Calculated properties

[rSCAN] SnSiC2 in No. 115 (remark: doubtful: it includes the strain energy of another functional's geometry): mixing energy relative to SiC and SnC in the F-43m structure = 112.3 meV atom⁻¹